Computed values

Within DFT-PBEsol, a zirconium dopant on a gallium site in corundum-type Ga₂O₃ (charge state +1) is found to have an on-site IFC of Zr (softest axis) of 20.8 eV/Å², a middle eigenvalue of the on-site force-constant matrix of Zr of 26.6 eV/Å² and a Zr self-force constant along the stiffest principal axis of 26.6 eV/Å². Within transition-state theory on optB88-vdW//r2SCAN+rVV10, the reaction N-H* + HfCp(NMe2)3 → N-Hf(C5H5)(NMe2)2* + HNMe2 (HfCp(NMe2)3 = (cyclopentadienyl)tris(dimethylamido)hafnium) at a full inhibitor layer of benzotriazole (bound by benzotriazole + NH2* → C6H4N3* + NH3; 3.4 per nm²), less one molecule per cell, on a-Si₃N₄ surface bearing 4.3 NH₂ groups and 4.3 NH groups per nm² (1.16 nm² supercell, gas pressure 10 Pa) (remark: not checked against measurements; its edge-sharing tetrahedra may be unusually reactive; one patch of a glass that a learned potential made; the slab has a lower form; with estimated vibrations) is found to have a log10 of the site-normalized net reaction rate in s⁻¹ at 150 °C, with competing channels neglected of -12.1, a log10 of the site-normalized net reaction rate in s⁻¹ at 250 °C, with competing channels neglected of -11.0 and a log10 of the site-normalized net reaction rate in s⁻¹ at 350 °C, with competing channels neglected of -10.2. Within r2SCAN on HSE06 geometries, a hydrogen interstitial paired with a hydrogen interstitial in aluminum nitride AlN (S = 1/2 center, net charge -1, symmetry ~C3v) (remark: this charge is never the stable one) is found to have a total aluminum spin population of 0.06 electrons, a total hydrogen spin population of 0.49 electrons and a total nitrogen spin population of 0.44 electrons. Within PBE0-D3(BJ)//ωB97X-D3(BJ), the gas-phase electron–SiI₄ collision process yielding the SiI₃⁺ fragment ion, a neutral I atom and 2 free electrons (remark: not checked against measurements) is found to have an Eth (thermochemical, 0 K) of 10.07 eV. An O atom (bonded to 1 Ga and 3 Zn; 2.71 Å from the defect) at an O vacancy (charge 0; the missing O was bonded to 1 In, 1 Ga and 2 Zn; nearest metals Ga at 1.5 Å, Zn at 1.7 Å, In at 2.3 Å, Zn at 2.6 Å and Zn at 3.3 Å) in am-InGaZnO₄ was studied in HSE06 on r2SCAN geometries (remark: such values missed their lab check; a learned potential made the glass), where its nuclear quadrupole coupling constant C_Q of ¹⁷O equals -2.28 MHz. Within harmonic transition-state theory on optB88-vdW//rev-vdW-DF2, *Al(CH₃)₂Cl₂ → *Al(CH₃)Cl₂ + *CH₃ on the Al-terminated (110) facet of Al₃Ta (remark: the same calculation in rev-vdW-DF2 missed its lab check on barriers; a lower path, on which other bonds change too, may exist) is found to have a log10 kf(200 °C) in s⁻¹ of 1.5, a log10 kf(300 °C) in s⁻¹ of 3.6, a log10 kf(400 °C) in s⁻¹ of 5.0 and a log10 of the reverse rate coefficient in s⁻¹ per surface site at 300 °C, for unit coverages of the reacting species of 0.3. the transition state of the gas-phase reaction Hf(N(CH3)2)3Cp + HOSiH2OSiH2OH → Hf(OSiH2OSiH2OH)(N(CH3)2)2Cp + HN(CH3)2 (singlet path; second reactant: a molecular model of a pair of neighbouring silanols; surface modeled: silica) was studied in ωB97X-D3(BJ), where its H···N separation in the nascent bond equals 1.66 Å and its Mayer bond order between the bond-forming H and N atoms equals 0.11. Within a mean-field microkinetic model on optB88-vdW//rev-vdW-DF2 (worse than guessing on published processes), thermal ALD of IrSi on Si-terminated IrSi(011) (axes b < a < c) from Ir(C2H4)2Cp, then SiH4 (doses: 10 Pa for 2 s then 100 Pa for 10 s, with 5 s purges) (remark: this model missed its lab check; growth from the precursor alone may be false; the model has no sink for the precursor's carbon, so any that stays limits growth; no growth of IrSi, with solid C favoured; that may be false, as this functional puts deposition too far uphill) is found to have a net growth per cycle (GPC) of Ir at 200 °C of 0.011 atoms/nm² and a net growth per cycle (GPC) of Si at 200 °C of 0.018 atoms/nm². a single Ru adatom on Cu(100) with Pt in a quarter of its top layer was studied in transition-state theory on RPBE with r2SCAN+rVV10's prefactor (remark: not checked against measurements; a lower route may have been missed; the adatom is metastable, as it's lower once it enters or rearranges the surface; the added element's arrangement is assumed), where its rate constant k_hop(25 °C) per path, easiest direction equals 0.062 s⁻¹, its rate constant k_hop(100 °C) per path, easiest direction equals 37 s⁻¹, its rate constant k_hop(250 °C) per path, easiest direction equals 53000 s⁻¹ and its rate constant k_hop(400 °C) per path, easiest direction equals 3e+06 s⁻¹. *CCHCHCHC → *CCHCHCC + *H on the Al/Ni-terminated NiAl(110) facet was studied in harmonic transition-state theory on RPBE//rev-vdW-DF2 (remark: a much lower path may exist), where its log10 kf(200 °C) in s⁻¹ equals -10.0, its log10 kf(300 °C) in s⁻¹ equals -6.0, its log10 kf(400 °C) in s⁻¹ equals -3.2 and its log10 of the reverse rate coefficient in s⁻¹ per surface site at 300 °C, for unit coverages of the reacting species equals -0.1. Within DFT-r2SCAN, the cobalt silicide CoSi₂ [No. 225] (fluorite, sheared on the (111) plane in the [-1-12] direction, all other stresses relaxed to zero) is found to have a relative volume change at 1.4% shear strain of 0.0 %, a relative volume change at 3.5% shear strain of 0.0 %, a relative volume change at 7% shear strain of 0.1 % and a relative volume change at 10.5% shear strain of 0.2 %. Within rev-vdW-DF2//r2SCAN+rVV10, the reaction F(g) → F(surface) on Ir(111) + 5.2 F/nm² (adsorbed on the bare surface) (A = 0.76 nm² per surface cell) (remark: r2SCAN+rVV10 missed its lab check) is found to have an average reaction energy from zero to this coverage of -3.61 eV.